r²SCAN ΔSCF on r²SCAN+rVV10 geometries gives a Cl atom (bonded to Si of the surface) of reacted WCl5 (split into Cl4W (on Ni and Si) and Cl (on Si)) on bare Pnma-NiSi(010) (shortest cell edge along b) (coverage 0.89 per nm²) (remark: not checked against measurements; the thin slab distorts; the surface is metastable, as it has a lower form; other products may be lower) a core-level Cl 2p3/2 binding-energy shift (relative to Cl bonded to H in gaseous HCl, after adding the adsorbate-free surface's work function) of -4.14 eV, an initial-state part of the Cl 2p3/2 shift (relative to Cl bonded to H in gaseous HCl, after adding the adsorbate-free surface's work function) of -0.35 eV and a final-state (screening) part of the Cl 2p3/2 shift (relative to Cl bonded to H in gaseous HCl, after adding the adsorbate-free surface's work function) of -3.79 eV.
HSE06 ΔSCF on r²SCAN+rVV10 geometries gives a Cl atom (bonded to Si; accepting an H bond from O) of intact adsorbed Si2Cl6 on hydroxylated m-ZrO2(-111) at a bridging OH coverage of 4.5 nm⁻² (coverage 0.75 per nm²) (remark: not checked against measurements; partly dissociated, with a bond stretched by over 18%; a bond of the surface opens) a core-level Cl 2p3/2 binding-energy shift (relative to Cl bonded to Si in gaseous Si2Cl6) of -3.49 eV.
r²SCAN ΔSCF on r²SCAN+rVV10 geometries gives a Cl atom (bonded to Si and Co of the surface) of reacted WOCl4 (split into Cl2OW (on Co and Si), Cl (on Si) and Cl (on Co and Si)) on bare CoSi2(111), ending in a Si-Co-Si trilayer (coverage 0.91 per nm²) (remark: not checked against measurements; other products may be lower) a core-level Cl 2p3/2 binding-energy shift (relative to Cl bonded to W in gaseous WOCl4, after adding the adsorbate-free surface's work function) of -2.02 eV, an initial-state part of the Cl 2p3/2 shift (relative to Cl bonded to W in gaseous WOCl4, after adding the adsorbate-free surface's work function) of 0.48 eV and a final-state (screening) part of the Cl 2p3/2 shift (relative to Cl bonded to W in gaseous WOCl4, after adding the adsorbate-free surface's work function) of -2.50 eV.
HSE06 ΔSCF on r²SCAN+rVV10 geometries predicts that a Cl atom (in Cl4Ta; bonded to Ta, and to Al of the surface; one of 3 alike) of reacted TaCl5 (split into Cl4Ta (on Al and N) and Cl (on Al)) on bare AlN (10-10) substrate (coverage 1.08 per nm²) (remark: not checked against measurements; other products may be lower) has a core-level Cl 2p3/2 binding-energy shift (relative to Cl bonded to Ta in gaseous TaCl5, a mean over 5 such atoms) of -1.44 eV.
HSE06 ΔSCF on r²SCAN+rVV10 geometries predicts that a Cl atom (bonded to Hf) of intact adsorbed HfCl4 on pristine (001) facet of m-HfO2 (coverage 0.95 per nm²) (remark: not checked against measurements; the surface is metastable, as it has a lower form; partly dissociated, with a bond stretched by over 18%; a bond of the surface opens) has a core-level Cl 2p3/2 binding-energy shift (relative to Cl bonded to Hf in gaseous HfCl4) of -2.39 eV.
r²SCAN ΔSCF on r²SCAN+rVV10 geometries predicts that a Cl atom (in Cl3Si; bonded to Si, and to Pd of the surface) of reacted SiCl4 (split into Cl3Si (on Pd) and Cl (on Pd)) on bare Pd(111) slab (coverage 0.95 per nm²) (remark: not checked against measurements; other products may be lower) has a core-level Cl 2p3/2 binding-energy shift (relative to Cl bonded to Si in gaseous SiCl4, after adding the adsorbate-free surface's work function) of -3.21 eV, an initial-state part of the Cl 2p3/2 shift (relative to Cl bonded to Si in gaseous SiCl4, after adding the adsorbate-free surface's work function) of -0.09 eV and a final-state (screening) part of the Cl 2p3/2 shift (relative to Cl bonded to Si in gaseous SiCl4, after adding the adsorbate-free surface's work function) of -3.12 eV.
r²SCAN ΔSCF on r²SCAN+rVV10 geometries predicts that a Cl atom (in AlCl2; bonded to Al; one of 2 alike) of the adsorbed product of the step Si-H* + AlCl3 → Si-AlCl2* + HCl on Si0.5Ge0.5(100)-(2×1) slab whose dimer atoms each carry one H (coverage 0.82 per nm²) (remark: not checked against measurements; one random arrangement of the alloy; the product may have lower forms) has a core-level Cl 2p3/2 binding-energy shift (relative to Cl bonded to Al in gaseous AlCl3) of -2.23 eV, an initial-state part of the Cl 2p3/2 shift (relative to Cl bonded to Al in gaseous AlCl3) of -0.55 eV and a final-state (screening) part of the Cl 2p3/2 shift (relative to Cl bonded to Al in gaseous AlCl3) of -1.68 eV.
PBEsol ΔSCF on r²SCAN+rVV10 geometries predicts that a Cl atom (bonded to Si, and to Mg of the surface; Cl-Si 2.11 Å, Cl-surface Mg 2.75 Å) of intact adsorbed SiHCl3 on bare MgO (100) substrate (coverage 0.71 per nm²) (remark: not checked against measurements; a bond of the surface opens) has a core-level Cl 2p3/2 binding-energy shift (relative to Cl bonded to Si in gaseous SiHCl3) of -2.39 eV.